| Formula | Case | Functional | Remark | C_Q (e²qQ/h) of ¹⁷O [MHz] |
|---|---|---|---|---|
| amorphous-phase InGaZnO4 | O atom (bonded to 2 In and 1 Ga; to 3 In and 1 Ga without the defect; 3.71 Å from the defect) at interstitial H (charge -1; as a hydroxyl; nearest metals In at 2.5 Å, In at 2.5 Å, In at 2.6 Å, Zn at 2.9 Å and Ga at 3.1 Å) | LAK on r²SCAN geometries | such values missed their lab check; a learned potential made the glass; metals trap two of the electrons, and in HSE06 such forms are almost never as stable as charge +1; includes a lasting rearrangement of the glass | 4.59 |